Computed values

Q: What does GW (G0W0 from PBE) give for thallium lead iodide (space group #221) (with the lattice vectors of CsPbI3)?
A: The calculated band-gap energy is 2.16 eV.
Experiment gives unstrained TlPbI3 (Cmcm) a band gap of 2.3 eV.

Task: estimate the HSE06@PBE result for MgZn5O6 (space group #8) (uniaxial strain ε = -1% along [100]).
Answer: calculated band-gap energy 2.95 eV